Computed values

[PBE0-D3(BJ)//ωB97X-D3(BJ)] gaseous SnCl4(PH3), name: tetrachloro(phosphine)tin (remark: not checked against measurements): adiabatic EA with the anion optimized to a complex of weakly interacting fragments = 2.49 eV, vertical electron detachment energy of the weakly bound anionic fragment complex = 3.68 eV